r2SCAN predicts that the (001) surface of ThIrGe2 (space group Immm) has a non-dissociative CH4 adsorption energy with the r2SCAN functional of -0.17 eV.

r2SCAN gives ScCuGe(11-21) (space group P-62m) a non-dissociative CH4 adsorption energy with the r2SCAN functional of -0.34 eV.

r2SCAN predicts that Rh2HfSn(110) (space group Fm-3m) has a non-dissociative CH4 adsorption energy with the r2SCAN functional of -0.26 eV.

r2SCAN predicts that the (001) surface of La2Rh2In (space group P4/mbm) has a non-dissociative CH4 adsorption energy with the r2SCAN functional of -0.15 eV and an adsorption energy ΔE_ads of CH4 dissociated into neighboring fragments, calculated with r2SCAN of 0.44 eV.